Computed values

At the r2SCAN+SOC level, a neutral P interstitial in In2Al2N3P (Pm) (32-atom cell, from the pure elements) (remark: doubtful: it includes the strain energy of another functional's geometry) shows a formation energy of 2.88 eV. According to DFT-PBEsol, the (110) surface of Ag9Cu (Pmmm) (6.9 Å film) (remark: doubtful) has a density of states N(E) averaged over approximately E_F ± 0.2 eV of 0.267 states/eV per atom. At the DFT-PBEsol level, platinum replacing gold in AgAu2InMg2Y3 (Cm) (site fraction 1/6) shows a density of states N(E) averaged over approximately E_F ± 0.4 eV of 0.662 states/eV per atom. At the DFT-PBEsol level, a (11-20)-oriented film of Al2MgPt4Y (ca. 9 Å thick, in the ordered crystal's own setting, outermost Mg sites occupied by Zn) shows a mean distance to the closest neighbouring atom of 2.588 Å, a thickness d from the bottommost to the topmost atom of 6.856 Å and a distance from a substituted site to the nearest host atom in the film of 2.498 Å. At the DFT-PBEsol level, Ir2SnU2 (P4/mbm) shows an a of 7.579 Å, a lattice parameter c of 3.490 Å, a calculated density of 16.22 g/cm3, a mean distance to the closest neighbouring atom of 2.782 Å and a closest atom–atom distance of 2.739 Å. According to DFT (LDA), a neutral indium antisite on the magnesium site in ordered MgIn0.5Ga0.5 (P4/mmm) (32-atom supercell) has a density of states N(E) averaged over approximately E_F ± 0.4 eV of 0.376 states/eV per atom. According to DFT (LDA), mercury replacing lithium (9-fold site) in hexagonal Li3Sb (P63/mmc) (dopant: Hg, 4.17%) (remark: doubtful) has a M_tot per cell of 0.000 Bohr magnetons and a largest on-site spin moment of 0.000 Bohr magnetons. According to vdW-DF2, a neutral Ag-on-Al antisite (site 1 of 2) in Ag3Al4 (R3) (28-atom cell, Al-rich) (remark: doubtful: it includes the strain energy of another functional's geometry) has a formation energy of -0.04 eV. According to DFT (r2SCAN), bismuth replacing antimony in ordered ZnSiAs1.5Sb0.5 (C2) (site fraction 1/4) has a substitution energy of 0.58 eV. At the DFT (r2SCAN) level, a (010) slab of β-HNSr (slab thickness = 9.7 Å) shows a calculated E_g of 1.40 eV. According to WC, Bi substituting for Sn (next to 2 Si and 2 Sn) in Sn4Ge3Si5 (Pm) (1 in 8) (remark: doubtful: it includes the strain energy of another functional's geometry) has a substitution energy of 0.72 eV. At the DFT-PBEsol level, a (110) slab of AsBSi2 (I-42d) (slab thickness = 5.4 Å) shows an E_vac − E_F of 4.59 eV. According to hybrid DFT (HSE06), sodium replacing cesium in Br5ClCs2W (I4mm) (site fraction 1/8) (remark: doubtful: it relaxed to a cell whose proportions differ from the given one's by over 8%) has a density of states N(E) averaged over approximately E_F ± 0.4 eV of 0.197 states/eV per atom. At the hybrid DFT (HSE06) level, a neutral fluorine vacancy defect (site 3 of 3) in F5GaTi (C2/c) (28-atom supercell) shows a calculated maximum bandgap in the neighbourhood of the Fermi energy of 1.883 eV, a calculated ε(lowest unoccupied) − ε(highest occupied) of 0.309 eV, a M_tot per cell of 1 Bohr magnetons and a largest on-site spin moment of 0.399 Bohr magnetons. At the HSE06+D3 level, BiSeBr (P63mc) shows a cell volume per atom of 32.4 A^3/atom. At the DFT (r2SCAN) level, CGeSi4Sn2 (Pm) shows a cell volume per atom of 20.9 A^3/atom. At the DFT (r2SCAN) level, a (100) slab of Ag3Au2In2 (C2/m) (slab thickness = 9.6 Å) shows a mean distance to the closest neighbouring atom of 2.839 Å, a height difference between the highest and lowest nuclei in the film of 8.670 Å and a closest atom–atom distance of 2.787 Å. At the hybrid DFT (HSE06) level, rhodium replacing cobalt in Co2Cu3Hf3 (P31m) (site fraction 1/6) shows a density of states N(E) averaged over approximately E_F ± 0.4 eV of 0.410 states/eV per atom. At the hybrid DFT (HSE06) level, Zn substituting for In in La3RhAg2In3 (P31m) (1 in 9) shows a density of states N(E) averaged over approximately E_F ± 0.4 eV of 0.733 states/eV per atom. According to HSE06+D3, a 2D form of InSbSe (Cm) (1 layer thick) has a calculated smallest direct gap of 2.317 eV. According to hybrid DFT (HSE06), Pd11V (Cmmm) has a calculated E_g of 0.00 eV. According to PET-OMAD-S (machine-learned potential), Al4Ge2La2Rh (I4/mmm) has a cell volume per atom of 20.3 A^3/atom. According to DFT (r2SCAN), a (110) slab of Hf4O (Fdd2) (slab thickness = 14.9 Å) has a γ_surf of 2.29 J m⁻². According to vdW-DF-C09, bismuth replacing selenium (site 2 of 2) in BaO12Sc2Se4 (P-1) (site fraction 1/8) has a M_tot per cell of 1 Bohr magnetons and a largest on-site spin moment of 0.268 Bohr magnetons.